Crystal & Space group & Method & E$_f$ [eV atom⁻¹] \\
\hline
Mg2Fe2SiO7 & P-421m & PBE+U & -2.36 \\
orthorhombic NaLaZr$_2$O$_6$ & Cmmm & MACE-MPA-0 (machine-learned potential) & -3.24 \\